r2SCAN gives Ag6Zn7 (R-3m) an Ag 4d electron count per atom (filled states) of 9.9, an occupied Ag 4d band center relative to the Fermi level of -5.03 eV, a Zn 3d electron count per atom (filled states) of 10 and an occupied Zn 3d band center relative to the Fermi level of -7.88 eV.
HSE06 predicts that Bi6FeTi4O18 (Fmm2) has a largest magnitude of the magnetisation integrated over one Fe-centred atomic sphere of 3.29 μB.
r2SCAN predicts that HfTiZnC (R3m) (remark: metallic, and in good metals electrons carry most of the heat) has a B/G of 2.19, a longitudinal sound velocity vL of 4.94 km s⁻¹, a speed of sound (transverse waves) of 2.63 km s⁻¹, an average sound velocity of 2.94 km s⁻¹, a ΘD of 356 K and a minimal lattice thermal conductivity (k_min) of 0.94 W m⁻¹ K⁻¹.
r2SCAN gives NiPt9In2 (P4/mmm) an average Ni Bader charge of 0.62 e, an average Pt Bader charge of -0.32 e and an average In Bader charge of 1.15 e.